Computed values

Crystal & Space group & Case & Theory & Remark & Formation energy E_f [eV] \\
\hline
Mg4La2PdAu & Amm2 & neutral La(Mg) defect (next to 1 Au, 5 La, 4 Mg and 2 Pd), 32-atom cell, from the pure elements & r2SCAN & - & 0.79 \\
Ba2Pd4Zn3Ga & P-4m2 & neutral Ga(i) defect, 30-atom cell, from the pure elements & PBEsol & - & 0.91 \\
MgTiZn6 & P4/mmm & neutral Mg(Ti) defect, 32-atom cell, from the pure elements & AM05 & doubtful: it includes the strain energy of another functional's geometry & 0.66 \\
La6IrO12 & R-3 & neutral La interstitial, 38-atom cell, from the pure elements & PBEsol & - & -3.39 \\
In3Ga4AsSb6 & P1 & neutral V(In) defect (site 2 of 3), 28-atom cell, from the pure elements & PBEsol & doubtful & 2.15 \\
Mo6PtGa & Pm-3 & neutral V(Pt) defect, 32-atom cell, from the pure elements & PBEsol & - & 4.34 \\
Ti4AgCu3Al4 & Amm2 & neutral V(Cu) defect (site 2 of 2), 36-atom cell, from the pure elements & r2SCAN+D3(BJ) & - & 1.73 \\
Sc2AsSe & P4/mmm & neutral As(Sc) defect (next to 4 As and 2 Se), 32-atom cell, from the pure elements & HSE06 & doubtful: it includes the strain energy of another functional's geometry & 5.03 \\
Cr4InGeC2 & P-6m2 & neutral V(Ge) defect, 32-atom cell, from the pure elements & MACE-MPA-0 (machine-learned potential) & - & 1.30 \\
Ga6PSb5 & P3m1 & neutral V(Ga) defect (site 6 of 6), 36-atom cell, from the pure elements & AM05 & doubtful: it includes the strain energy of another functional's geometry & 1.66 \\
YAgAl2 & C2/m & neutral V(Al) defect, 36-atom cell, from the pure elements & HSE06 & doubtful: it includes the strain energy of another functional's geometry & 1.79 \\
ordered Sc0.5In0.5N & Pmmm & neutral Li(i) defect, 24-atom cell, from the pure elements & PBEsol & - & 2.19 \\
Sc4AgAl3 & Pmmm & neutral Ag-on-Al antisite (site 1 of 2), 32-atom cell, from the pure elements & PBEsol & - & 0.42 \\
AgZn5 & P-62m & neutral V(Zn) defect (next to 2 Ag and 10 Zn), 36-atom cell, Zn-rich & PET-OMat-S (machine-learned potential) & - & 0.30 \\
Zr6Al2P & P-62m & neutral Zr vacancy (11-fold site), 27-atom cell, from the pure elements & r2SCAN+D3(BJ) & - & 3.39 \\
Ge3P4 & P-43m & neutral Cu(i) defect, 28-atom cell, Ge-rich & HSE06 & doubtful: it includes the strain energy of another functional's geometry & -0.63 \\
Zr5Ti5Ge6 & Amm2 & neutral Zr vacancy (next to 5 Ge, 5 Ti and 5 Zr), 32-atom cell, from the pure elements & LDA & doubtful: it includes the strain energy of another functional's geometry & 3.82 \\
Ti2Co & I4/mcm & neutral Ti(Co) defect, 24-atom cell, Co-rich & PBEsol & - & 2.39 \\
RhPd8 & I4/mmm & neutral Rh(Pd) defect (next to 10 Pd and 2 Rh), 27-atom cell, Rh-rich & HSE06 & doubtful: it includes the strain energy of another functional's geometry & 0.35 \\
Ca2Cr3O8 & C2/m & neutral V(O) defect (site 2 of 3), 26-atom cell, from the pure elements & HSE06 & doubtful: it includes the strain energy of another functional's geometry & 2.61 \\
La4PtPd3 & Pmm2 & neutral Pd(Pt) defect, 32-atom cell, from the pure elements & r2SCAN+D3(BJ)-ATM+SOC & doubtful: it includes the strain energy of another functional's geometry & 0.79 \\
PtNi2Sn4 & R-3m & neutral Sn interstitial, 28-atom cell, from the pure elements & PBEsol & - & 2.23 \\
MgMnVP2O8F2 & P-1 & neutral vanadium self-interstitial, 30-atom cell, from the pure elements & r2SCAN & - & -2.84 \\
Sb6STe8 & Cm & neutral V(Te) defect (site 5 of 5), 30-atom cell, from the pure elements & LDA & doubtful: it includes the strain energy of another functional's geometry & 1.86 \\